Simulation summary

With r²SCAN+rVV10, we obtain for TlSrSCl (space group No. 160) a layer step in vacuum level of 1.75 eV, a layer thickness between outermost nuclei of 4.88 Å, a layer strain when freed of -0.3 %, a layer spacing in the crystal of 7.74 Å and a shortest contact between layers of 3.68 Å. With DFT (r2SCAN), we obtain for the (100) surface of Ba(BF4)2 (space group C2/m) (ending in F over B) a surface energy of 0.29 J/m2. With hybrid DFT (HSE06), we obtain for O_{i} in minrecordite CaZn(CO3)2 (remark: further charges may be stable) a transition level above valence band (+1/0) of 0.34 eV, a transition level below conduction band (+1/0) of 5.84 eV, a transition level above valence band (0/-2) of 2.85 eV and a transition level below conduction band (0/-2) of 3.33 eV. Calculations on Mg_{Cu} in Cu2CdSiSeS3 (space group No. 8) (at the chemical potential limit most favorable to the defect) with r²SCAN with HSE06 band edges yield a formation energy with Fermi level in mid gap of 0.82 eV. Calculations on a C_{Si}-Zr_{Si} pair in α-quartz silicon(IV) oxide with PBE0 yield a transition level above valence band (+1/0) of 1.56 eV and a transition level above valence band (0/-1) of 6.83 eV. With hybrid DFT (HSE06), we obtain for Li on Zn's site in RbZn4(BO3)3 (space group P2/c) (site 4g at 0.49 0.15 0.12) (remark: further charges may be stable) a transition level above valence band (0/-1) of 0.72 eV and a transition level below conduction band (0/-1) of 4.05 eV. With r²SCAN+rVV10, we obtain for BiInS3 (space group No. 62) an energy of formation of -0.62 eV/atom. With hybrid DFT (HSE06), we obtain for Zn_{S} in cubic zinc(II) sulfide a zero phonon line (hole capture at charge +1) of 1.91 eV, a relaxation energy (hole capture at charge +1) of 0.64 eV, a mean phonon energy (hole capture at charge +1) of 23 meV, a lower bound on the Huang Rhys factor (hole capture at charge +1) of 27.9, a classical barrier to nonradiative capture (hole capture at charge +1) of 0.64 eV and an emission peak if radiative (hole capture at charge +1) of 1.28 eV. Calculations on a self-trapped hole (STH) in kermesite (antimony oxysulfide) with r²SCAN+rVV10 (remark: no self-trapped carrier was found) yield a trapping energy of 0.00 eV. Calculations on N_{Se} in SbAs3Se6 (space group No. 11) (2e site (0.6, 0.25, 0.44)) with r²SCAN+rVV10 with HSE06 band edges yield a transition level above valence band (0/-1) of 0.00 eV and a transition level below conduction band (0/-1) of 0.94 eV. Calculations on Nb_{Hf} in BaHfSi3O9 (space group No. 188) with hybrid DFT (HSE06) (remark: further charges may be stable) yield a transition level above valence band (+1/0) of 3.89 eV, a transition level below conduction band (+1/0) of 2.59 eV, a transition level above valence band (0/-1) of 5.25 eV and a transition level below conduction band (0/-1) of 1.22 eV. With r²SCAN+rVV10 with HSE06 band edges, we obtain for V_{Te} in AgCuZnSiTe4 (space group No. 82) (at the chemical potential limit most favorable to the defect) a formation energy with Fermi level in mid gap of 2.22 eV.